First-principles data

crystal, space group, case, functional, remark, hydrogen–carbon separation for the 4th closest C in the combined coordination environment of H and its unrelaxed site [Å], H–C bond-stretching force constant (4th closest C atom among the neighbours of H and of its original site) [eV/Å²]
C, Fd-3m, "H on C's site, neutral, 1 unpaired electron, H relaxed off the site", DFT (PBEsol), "its small supercell probably lowers the symmetry; from a small supercell, whose images affect the defect strongly", 1.97, 1.0